Computed values

Q: What does r2SCAN ΔSCF on r2SCAN+rVV10 geometries give for a surface Ir atom (bonded to 9 Ir, and to C of the adsorbate; 1.1 Å below the adsorbate-free surface's top heavy atom) beside intact adsorbed Pt(MeCp)Me3 on Ir(111), with a quarter layer of O in fcc hollows (2×2) (coverage 0.98 per nm²) (remark: its lab check passed, but had no case like this)?
A: The core-level Ir 4f7/2 binding energy (from the Fermi level, calibrated to one measured line) is 60.32 eV, the core-level Ir 4f7/2 binding-energy shift (relative to the substrate's own line) is -0.48 eV, the initial-state part of the Ir 4f7/2 shift (relative to the substrate's own line) is -0.60 eV and the final-state (screening) part of the Ir 4f7/2 shift (relative to the substrate's own line) is 0.12 eV.